[r2SCAN] Mn2ZnGa (P4/mmm, no. 123): unit-cell edge length a = 3.856 Å, c = 3.680 Å
[r2SCAN] Y2PtNi3Si4 (P-4m2, no. 115): unit-cell edge length a = 3.969 Å, c = 9.633 Å
[r2SCAN] beta′-Mg9Si5, cadmium atom occupying a magnesium lattice site (4-fold site), substituted fraction x = 1/18: unit-cell edge length a = 7.138 Å, c = 12.30 Å, average of the 4 shortest interatomic distances from the doping site = 2.756 Å, change in cell volume per atom = 0.060 %
[r²SCAN+D3(BJ)] GaAlTe2 (P-6m2, no. 187): unit-cell edge length a = 4.078 Å, c = 17.12 Å
[r2SCAN] Nb4B2SnSe (Amm2): unit-cell edge length a = 12.87 Å, b = 3.368 Å, c = 5.847 Å, density ρ = 7.744 g cm⁻³, mean nearest-neighbor separation = 2.407 Å, average distance between Se and its 6 nearest neighbours = 2.687 Å
[r2SCAN] Pb2SeTe (Pmm2), P substituting for Se, 1 in 8: unit-cell edge length a = 4.455 Å, b = 6.327 Å, c = 4.610 Å, average of the 6 shortest interatomic distances from the doping site = 3.026 Å, change in cell volume per atom = -0.859 %
[r2SCAN] CoAg2Cu3 (P-3m1, no. 164): unit-cell edge length a = 2.676 Å, c = 13.06 Å, density ρ = 9.539 g cm⁻³, mean nearest-neighbor separation = 2.602 Å, shortest interatomic contact = 2.528 Å
[r2SCAN] Mg6LaSc (P4/mmm, no. 123), tungsten atom occupying a scandium lattice site, substituted fraction x = 1/4: unit-cell edge length a = 5.132 Å, c = 7.313 Å, average of the 8 shortest interatomic distances from the doping site = 2.895 Å, change in cell volume per atom = -1.908 %
[PBEsol] zircon-type GdVO4, europium atom occupying a gadolinium lattice site, substituted fraction x = 1/6: unit-cell edge length a = 7.195 Å, c = 6.296 Å, average of the 8 shortest interatomic distances from the doping site = 2.398 Å, change in cell volume per atom = 0.261 %
[PBEsol] HfNb2Si2C5 (Cm, no. 8), iron atom occupying a niobium lattice site (site 2 of 2), substituted fraction x = 1/6: unit-cell edge length a = 5.635 Å, b = 3.254 Å, c = 13.88 Å, average of the 4 shortest interatomic distances from the doping site = 1.985 Å, change in cell volume per atom = -1.791 %
[r2SCAN] Nb2Mo6CN7 (P3m1): unit-cell edge length a = 2.882 Å, c = 22.80 Å
[r2SCAN] famatinite-type Cu3SbSe4, magnesium atom occupying an antimony lattice site, substituted fraction x = 1/4: unit-cell edge length a = 5.631 Å, c = 11.28 Å, average of the 4 shortest interatomic distances from the doping site = 2.549 Å, change in cell volume per atom = -1.282 %